Computed values

* TbLuBr3 [C2/m], compare: mixture: DFT-PBEsol (remark: 4f levels left out) PBEsol equilibrium volume 28.49 Å^3/atom, PBEsol formation enthalpy ΔHf at 0 K -1.471 eV atom⁻¹
* LuCu2O4 [I41/a]: r2SCAN+U+rVV10 theoretical density 8.32 g/cm³, energy above the convex hull of competing phases -43 meV per atom
* KPt3Ga4 [P4/mmm, #123]: r2SCAN+rVV10 net magnetization 0.00 Bohr magnetons per atom
* Ni5Si4 [P2_1/m, #11], (11-3) surface plane, non-spin-polarized: DFT-r2SCAN surface energy σ 1.87 J m⁻²